Calculated properties

Task: estimate the DFT-r2SCAN result for an O atom (bonded to 2 In and 2 Zn; 2.56 Å from the defect) at interstitial H (charge -1; as H on metal; nearest metals Zn at 1.6 Å, Zn at 1.7 Å, Ga at 2.7 Å, Zn at 3.1 Å and In at 3.1 Å) in low-density amorphous structure of InGaZnO4 at 5.24 grams per cubic centimetre (remark: such values missed their lab check; a learned potential made the glass; usually not the lowest form at this charge; the sign means little, as η is near 1).
Answer: ¹⁷O quadrupole coupling constant (C_Q) -2.20 MHz and quadrupole asymmetry parameter η 0.93